DFT results

According to LDA, a Li atom occupying an Au lattice site in hexagonal BaAuCu intermetallic (space group P-6m2) (1 in 8) (remark: doubtful: it includes the strain energy of another functional's geometry) has a substitutional energy of 1.34 eV.

At the r2SCAN+SOC level, a Si atom occupying a Ge lattice site in cubic tantalum germanide (TaGe) (space group P213) (1 in 16) (remark: doubtful: it includes the strain energy of another functional's geometry) shows a substitutional energy of -0.26 eV.

According to rVV10, a Ga atom occupying a Ge lattice site in monoclinic PdGeSe3 (space group C2/m) (1 in 6) has a substitutional energy of -0.24 eV.

According to WC, Mg substituting for Sn in Cu4SnSb (space group F-43m) (1 in 4) (remark: doubtful: it includes the strain energy of another functional's geometry) has a substitutional energy of -1.06 eV.

At the r2SCAN-L level, Si at a substitutional site (14-fold site) in A15 chromium (1 in 32) (remark: doubtful: it includes the strain energy of another functional's geometry) shows a substitutional energy of -0.55 eV.

According to GGA-PBEsol, a Re atom occupying a Ta lattice site in monoclinic tantalum niobium oxide (TaNbO5) (space group Cc) (1 in 4) has a substitutional energy of 5.42 eV.

At the PET-MAD-S 1.6+D3(BJ) (machine-learned potential) level, a Na atom occupying a Mg lattice site in orthorhombic magnesium gold copper oxide (MgAuCuO4) (space group Imma) (1 in 4) (remark: doubtful: it relaxed to a cell whose proportions differ from the given one's by over 8%) shows a substitutional energy of 3.19 eV.

At the r2SCAN+SOC level, Sb substituting for Au in TiAu4 (space group C2/m) (1 in 24) (remark: doubtful: it includes the strain energy of another functional's geometry) shows a substitutional energy of 1.66 eV.

According to BEEF-vdW, a Sn atom occupying a Pb lattice site (site 3 of 3) in monoclinic lead hafnium titanium oxide (Pb4Hf3TiO12) (space group Pm) (1 in 8) (remark: doubtful: it includes the strain energy of another functional's geometry) has a substitutional energy of 0.19 eV.

According to MS-B86bl, a Pb atom occupying a Bi lattice site in cubic francium silver bismuth iodide (Fr2AgBiI6) (space group Fm-3m) (1 in 4) (remark: doubtful: it includes the strain energy of another functional's geometry) has a substitutional energy of -0.05 eV.

According to TM, a Hg atom occupying a Cd lattice site in wurtzite cadmium selenide (1 in 18) (remark: doubtful: it includes the strain energy of another functional's geometry) has a substitutional energy of 0.83 eV.

According to r²SCAN, a Sb atom occupying a Nb lattice site in tetragonal sodium niobium fluoride (Na2NbF6) (space group P42/mnm) (1 in 4) (remark: doubtful) has a substitutional energy of 2.64 eV.